Simulation summary

At the r2SCAN level, an In atom (bonded to 6 O; 3.12 Å from the defect) at an O vacancy holding two H (charge +2; as one H on metal and a hydroxyl; the missing O was bonded to 2 In and 2 Ga; nearest metals Ga at 1.8 Å, Ga at 1.9 Å, In at 2.7 Å, In at 3.2 Å and Ga at 3.5 Å) in amorphous In-Ga-O with In:Ga = 2:1 (remark: not checked against measurements; a learned potential made the glass; includes a lasting rearrangement of the glass; without the cell's charged background, about 0.2 eV higher per unit of positive charge; with the core hole its sign may differ) shows a ΔEB(In 1s, initial state) with respect to the pristine-film In average of 0.27 eV and a change in the atom's initial-state In 1s binding energy on introducing the defect of 0.05 eV.
At the r2SCAN level, an In atom (bonded to 5 O; 3.04 Å from the defect) at interstitial H (charge +1; as a hydroxyl; nearest metals Zn at 2.3 Å, In at 2.6 Å, In at 2.6 Å, In at 2.6 Å and In at 3.0 Å) in amorphous In-Ga-Zn oxide (In:Ga:Zn = 3:1:1) (remark: not checked against measurements; a learned potential made the glass; the structure isn't a minimum in HSE06; includes a lasting rearrangement of the glass; without the cell's charged background, about 0.2 eV higher per unit of positive charge; with the core hole its sign may differ) shows a ΔEB(In 1s, initial state) with respect to the pristine-film In average of 0.22 eV and a change in the atom's initial-state In 1s binding energy on introducing the defect of -0.09 eV.
At the r2SCAN level, an In atom (bonded to 5 O; to 6 O without the defect; 2.44 Å from the defect) at an O vacancy with one H 2.7 Å away (charge -1; as H on metal; the missing O was bonded to 3 In and 1 Zn; the metals nearest to the vacant site are In at 1.5 Å, In at 2.1 Å, Zn at 2.2 Å, In at 2.4 Å and In at 3.7 Å) in amorphous In-Zn-O with In:Zn = 2:1 (remark: not checked against measurements; a learned potential made the glass; it may ionize in a larger cell; metals trap two of the electrons, and in HSE06 such forms are almost never as stable as charge +1; without the cell's charged background, about 0.2 eV higher per unit of positive charge; with the core hole its sign may differ) shows a ΔEB(In 1s, initial state) with respect to the pristine-film In average of 0.32 eV and a change in the atom's initial-state In 1s binding energy on introducing the defect of 0.27 eV.